Calculated properties

When fergusonite LuNbO4 [C2/c] (+2% biaxial strain in the (001) plane) is calculated with DFT-LDA, the calculated energy gap is 3.76 eV.